Calculated properties

When Pd3Pt (I4/mmm, #139) is calculated with DFT (r2SCAN), the absorption of a small sphere in water (400 to 700 nm) is 13 μm²/μm³ and the absorption of a small sphere in water (700 to 1350 nm) is 2.6 μm²/μm³.

When Rb2LaNb2O7 (Cmcm, #63) is calculated with DFT (r2SCAN), the unscreened plasma energy of free electrons is 2.38 eV, the least unscreened plasma energy over polarisations is 0.03 eV, the lowest plasmon is 1.49 eV, the interband onset is 0.69 eV, the width of clear window above plasmon is 3.03 eV and the sunlight absorbed by an opaque piece is 78 %.

When Tc2O3Cl4 (C2/m, #12) is calculated with r²SCAN+rVV10, the formation energy is -1.25 eV per atom.

We ran r²SCAN shifted to the HSE06 gap on Ca3ScRhO6 (R-3c, #167) and found that its refractive index at long wavelengths is 2.07, its electronic permittivity is 4.29, its refractive index at 589 nm is 2.12, its birefringence at long wavelengths is 0.155, its birefringence at 589 nm is 0.174 and its Abbe number is 30.